Q: What does r²SCAN give for a (010) slab of PdAuSn8 (approximately 12 Å thick, indexed in the unit cell of the ordered structure)?
A: The theoretical band gap is 0.0 eV.

Task: estimate the PBEsol result for a substitutional As impurity at the Te site (As_Te) (3-fold site) in ReSnS2Te2 (Imm2, #44) (x_As = 25%).
Answer: lattice constant a 6.822 Å, lattice constant b 8.622 Å, lattice constant c 11.21 Å, mean distance from the doped site to its 3 nearest neighbours 2.595 Å and change in volume per atom 0.787 %

Task: estimate the rVV10 result for a neutral Pd-on-Se antisite defect (Pd_Se) in PdSeS (P21/c, #14) (pure-element reservoirs, 24-atom supercell).
Answer: defect formation energy 1.2 eV

Q: What does PBEsol give for a (1 1 0)-oriented surface of SnSeS (Imma, #74) (10.6 Å thick)?
A: The electron affinity is 5.3 eV.

Q: What does LDA give for a sheet of HfSnS2Se2?
A: The density of states within about 0.4 eV of the Fermi level is 0.169 states/eV per atom.

Task: estimate the PBE result for a (1 0 0)-oriented surface of HfCoNiSi2 (I-4m2, #119) (5.6 Å thick).
Answer: mean distance to the nearest neighbour 2.334 Å, distance between the film's outermost nuclei 4.202 Å and shortest distance between two atoms 2.188 Å

Q: What does PBEsol give for a (11-20)-oriented surface of TaNbCN (R3m, #160) (7.8 Å thick)?
A: The work function is 4.0 eV.

Q: What does PBEsol give for a neutral Sn-on-Te antisite defect (Sn_Te) (site 1 of 3) in SnPtS2Te2 (Cm, #8) (24 atoms/cell)?
A: The mean outward shift of the defect site's first shell of neighbours is -0.015 Å and the largest shift of a host atom is 0.337 Å.

Q: What does PBE give for the (110) surface of SnIrO4 (I41md) (4.6 Å film)?
A: The theoretical band gap is 0.0 eV.

Q: What does PBEsol give for F substituting for O (4-fold site) in NaCu7O4 (C2/m) (1 in 8)?
A: The mean distance from the doped site to its 4 nearest neighbours is 2.177 Å and the change in volume per atom is -1.602 %.

Q: What does r²SCAN give for a (111) film of LiZn (about 14 Å thick, with Pd for the outermost Li) (remark: doubtful)?
A: The density of states within about 0.2 eV of the Fermi level is 0.292 states/eV per atom.

Q: What does PBE give for Ni3Al4 (C2/m, #12)?
A: The shortest distance between two atoms is 2.406 Å.

Task: estimate the LDA result for a 2D slab of PdTa2S4Se2 (C2/m, #12) (2-layer slab).
Answer: density of states within about 0.2 eV of the Fermi level 0.161 states/eV per atom

Task: estimate the PBEsol result for xenotime YPO4 (I41/amd).
Answer: density 4.292 g/cm³, mean distance to the nearest neighbour 1.673 Å, lattice constant a 6.883 Å, lattice constant c 6.006 Å and mean distance from P to its 4 nearest neighbours 1.549 Å
In experiments on it, the density is 4.307 g/cm³ (xenotime, 298 K) and a = 6.894, c = 6.052 Å (tetragonal).

Task: estimate the HSE06 result for a (11-20)-oriented surface of In3GaN3As (P3m1, #156) (5.4 Å thick).
Answer: ionization energy 5.1 eV

Task: estimate the PBEsol result for As substituting for Se in Zn2SSe (P3m1) (under +3% of biaxial strain in the (0001) plane, 11.1% As) (remark: doubtful).
Answer: net spin moment of the cell 0.497 μB and largest spin moment on one atom 0.099 μB

Q: What does PBE give for a substitutional Cu impurity at the Zn site (Cu_Zn) in ordered Mg0.5Zn0.5Se (P63mc, #186) (x_Cu = 12.5%)?
A: The lattice constant a is 4.126 Å, the lattice constant c is 13.63 Å, the mean distance from the doped site to its 4 nearest neighbours is 2.470 Å and the change in volume per atom is -0.593 %.

Q: What does PBE+D3(BJ) give for a 2D slab of tetradymite-type Bi2Se2Te (3-layer slab)?
A: The ionization energy is 5.4 eV.

Q: What does r2SCAN+SOC give for HfPtSi (Pnma)?
A: The theoretical gap between filled and empty levels is 0.000 eV.

Task: estimate the PBE result for a (0 1 0)-oriented surface of ordered Ga0.8Al0.2As (Cm, #8) (6.1 Å thick).
Answer: surface energy 0.6 J/m2

Task: estimate the PBE result for CuAl2-type chromium diantimonide.
Answer: energy of formation 0.2 eV/atom

Task: estimate the PBEsol result for a (1 1 0)-oriented surface of NbCoPb (F-43m, #216) (8.5 Å thick).
Answer: mean distance to the nearest neighbour 2.447 Å, distance between the film's outermost nuclei 7.036 Å and shortest distance between two atoms 2.326 Å

Q: What does r²SCAN give for SrMgInAg (I4/mmm, #139) (remark: doubtful: it includes the strain energy of another functional's geometry)?
A: The energy of formation is -0.2 eV/atom.

Task: estimate the PET-MAD-S 1.6 (machine-learned potential) result for a (1 0 1)-oriented surface of BaZn2P2 (I4/mmm, #139) (11.4 Å thick).
Answer: surface energy 0.7 J/m2